Simulation summary

## zinc blende indium(III) phosphide [F-43m], substitutional Gd on the In site, Δμi = 0 for all elements, relative to the elemental phases
r2SCAN+rVV10 with HSE06 band edges results
remark: the guest's 4f shell is frozen; not checked against measurements
formation energy with the Fermi level at midgap: -1.23 eV
energetically most favorable charge state, Fermi level halfway between VBM and CBM: 0.00 e

## monoclinic ordered In0.125Al0.875N [Cm], substitutional C on the N site, chemically ordered alloy, 2a site, 4 Al neighbors, mean bond length 1.92 Å, elemental reservoirs
rev-vdW-DF2 with HSE06 band edges results
remark: not checked against measurements
formation energy with the Fermi level at midgap: 4.02 eV
energetically most favorable charge state, Fermi level halfway between VBM and CBM: -1 e

## 2H-MoSe2 [P63/mmc], interstitial P, with the pure elements as reservoirs
r2SCAN+rVV10 with HSE06 band edges results
remark: a lower state may be missing; not checked against measurements
formation energy with the Fermi level at midgap: 2.46 eV
energetically most favorable charge state, Fermi level halfway between VBM and CBM: -1 e

## cubic Sc2O3 [Ia-3], Mg on Sc's site, on the 24d site with 6 O neighbours at a mean 2.12 Å, with the pure elements as reservoirs
HSE results
remark: a hybrid suits this metal reservoir poorly; not checked against measurements
formation energy with the Fermi level at midgap: 3.49 eV
energetically most favorable charge state, Fermi level halfway between VBM and CBM: -1 e
charge-state +3 formation energy (EF at the VB maximum): 4.02 eV
charge-state +1 formation energy (EF at the VB maximum): 4.24 eV
charge-state -1 formation energy (EF at the VB maximum): 6.36 eV

## ferroelectric LiTaO3 [R3c], In on Li's site, with the pure elements as reservoirs
HSE results
remark: not checked against measurements
formation energy with the Fermi level at midgap: 1.14 eV
energetically most favorable charge state, Fermi level halfway between VBM and CBM: 2 e
charge-state +2 formation energy (EF at the VB maximum): -4.34 eV

## Pb2ZrTiO6 [R3m], W on Pb's site, on the 3a site with 9 O neighbours at a mean 2.77 Å, with the pure elements as reservoirs
rev-vdW-DF2 with HSE06 band edges results
remark: not checked against measurements
formation energy with the Fermi level at midgap: 0.16 eV
energetically most favorable charge state, Fermi level halfway between VBM and CBM: 4 e

## rhombohedral YOF [R-3m], P on F's site, with the pure elements as reservoirs
HSE results
remark: not checked against measurements
formation energy with the Fermi level at midgap: 9.30 eV
energetically most favorable charge state, Fermi level halfway between VBM and CBM: 2 e
charge-state +4 formation energy (EF at the VB maximum): -3.87 eV
charge-state +2 formation energy (EF at the VB maximum): 2.67 eV
charge-state 0 formation energy (EF at the VB maximum): 9.78 eV
charge-state -1 formation energy (EF at the VB maximum): 13.90 eV

## rutile titania, substitutional Zn on the Ti site, Δμi = 0 for all elements, relative to the elemental phases
HSE results
remark: a hybrid suits this metal reservoir poorly; not checked against measurements
formation energy with the Fermi level at midgap: 6.58 eV
energetically most favorable charge state, Fermi level halfway between VBM and CBM: -2 e
charge-state -2 formation energy (EF at the VB maximum): 9.98 eV

## hexagonal lanthana, substitutional Ge on the La site, Δμi = 0 for all elements, relative to the elemental phases
HSE results
remark: a hybrid suits this metal reservoir poorly; not checked against measurements
formation energy with the Fermi level at midgap: 4.99 eV
energetically most favorable charge state, Fermi level halfway between VBM and CBM: 1 e
charge-state +1 formation energy (EF at the VB maximum): 2.35 eV
charge-state -1 formation energy (EF at the VB maximum): 9.14 eV

## 3C-silicon carbide [F-43m], Zn interstitial defect, Δμi = 0 for all elements, relative to the elemental phases
HSE results
remark: a lower state may be missing; not checked against measurements
formation energy with the Fermi level at midgap: 5.57 eV
energetically most favorable charge state, Fermi level halfway between VBM and CBM: 2 e
charge-state +2 formation energy (EF at the VB maximum): 3.34 eV

## indium(III) antimonide-I, substitutional B on the Sb site, Δμi = 0 for all elements, relative to the elemental phases
HSE results
remark: an unsure finite-size correction; not checked against measurements
formation energy with the Fermi level at midgap: 3.06 eV
energetically most favorable charge state, Fermi level halfway between VBM and CBM: -2 e
charge-state -2 formation energy (EF at the VB maximum): 3.43 eV

## gamma-InSe [R3m], interstitial Cl, with the pure elements as reservoirs
r2SCAN+rVV10 with HSE06 band edges results
remark: a lower state may be missing; not converged with the cell's size; not checked against measurements
formation energy with the Fermi level at midgap: -1.23 eV
energetically most favorable charge state, Fermi level halfway between VBM and CBM: 1 e